DFT results

With r2SCAN, we obtain for BaSrMn2O6 in P-6m2 (periodic 1/1 multilayer) a magnetic moment of 0.60 μB per atom.
Calculations on VTaO4 in I-4m2 with r2SCAN (remark: doubtful: it includes the strain energy of another functional's geometry) yield a formation energy of -2.91 eV per atom.